Simulation summary

| compound | space group | method | m_h* (harmonic average over directions) [m0] | Voigt–Reuss–Hill shear modulus [GPa] | E_VRH [GPa] | elastic stiffness coefficient c11 [GPa] | elastic stiffness coefficient c12 [GPa] |
|---|---|---|---|---|---|---|---|
| cubic SnHfO3 | #221 | PBE+U | 0.403 | 82.74 | 213.1 | 324.9 | 88.69 |